formula, symmetry, theory, result
Y3Zr3NbN8, R-3m, DFT (r2SCAN), Y 4d PDOS at EF (states/eV/Y atom) 0.24; Zr 4d PDOS at EF (states/eV/Zr atom) 0.34; Nb 4d PDOS at EF (states/eV/Nb atom) 0.23; N 2p PDOS at EF (states/eV/N atom) 0.062
Rh6ScGeP3, P-6, DFT (r2SCAN), average imaginary part of the interband relative permittivity (800–2500 nm) 32